First-principles data

Formula; Case; Method; Remark; Potential energy (relative to the slab at rest and the projectile far away) [eV]
bare Pt(111); one impact of a neutral 4 eV Xe atom, incident at 45° from the normal, on a line that passes 1.71 Å from Pt at the top and 0.47 Å from Pt at the top, slab at 0 K, at the moment of the greatest force on the projectile; RPBE on r²SCAN geometries; "not checked against measurements; one trajectory, not a mean"; 2.15